{"compound": "Ni2Cu2Zn3Sn intermetallic", "space_group": "P-4m2", "system": "(100) facet", "method": "RPBE", "adsorption energy of H by RPBE [eV]": -0.21}
{"compound": "TaN2H2", "space_group": "R3m", "method": "r2SCAN+rVV10", "remark": "the magnetic order is undecided", "largest atomic moment [μB]": 0.37, "magnetisation [T]": 0.00, "lead of parallel spins over the best other order [meV per magnetic atom]": -1}
{"compound": "W2ReSi6 (tungsten rhenium silicide)", "space_group": "C2/m", "method": "DFT-r2SCAN", "net magnetic moment [μB/atom]": 0.0}
{"compound": "HfZr2CTe", "space_group": "Pnma", "method": "DFT-r2SCAN", "net magnetic moment [μB/atom]": 0.0}
{"compound": "wurtzite cadmium(II) selenide", "space_group": "P6_3mc", "system": "silver replacing cadmium", "method": "r2SCAN, against HSE06's band edges", "defect's deepest level, from the nearer band edge [eV]": 0.65, "Ag's acceptor level above the valence-band top [eV]": 0.65}
{"compound": "gallium(III) iodide", "space_group": "Cmc2_1", "experiment": "GaI3 (phase not stated): formation enthalpy -0.619 eV/atom (298 K)", "method": "DFT-r2SCAN", "formation energy [eV/atom]": -0.6}
{"compound": "Co2Pt9 intermetallic", "space_group": "C2/m", "method": "DFT-r2SCAN", "net magnetic moment [μB/atom]": 0.7}
{"compound": "Cd3I5", "space_group": "C2/m", "system": "temperature: 300, carriers: holes, doping: 19", "method": "r2SCAN's bands with HSE06's correction to the gap (with spin-orbit coupling)", "calculated band gap with spin-orbit coupling [eV]": 2.64}